DFT results

Task: estimate the DFT (LDA) result for a CuInP2S6-type monolayer of CuBiP2S6 at the transition state of uniform reversal with its dipole opposite to the polar form's (polar state with its dipole up, applied field given as D/ε0, vertical, positive upward, ions clamped) (remark: not checked against measurements).
Answer: energy relative to its polar form at 2 V/nm 175.49 meV per 10-atom cell

Q: What does r²SCAN+rVV10 give for a CuInP2S6-type monolayer of CuGaP2S6 at the transition state of uniform polarization reversal (the polar form is taken with its dipole pointing up, in an applied vertical field D/ε0, positive upward, atoms held fixed) (remark: not checked against measurements)?
A: The energy relative to its polar form at 2 V/nm is 233.79 meV per 10-atom cell.

Q: What does r²SCAN+rVV10 give for a CuInP2S6-type monolayer of AgBiP2Se6 at the transition state of uniform reversal with its dipole like the polar form's (the polar form is taken with its dipole pointing up, in an applied vertical field D/ε0, positive upward, atoms held fixed) (remark: not checked against measurements)?
A: The energy relative to its polar form at 2 V/nm is 3.75 meV per 10-atom cell.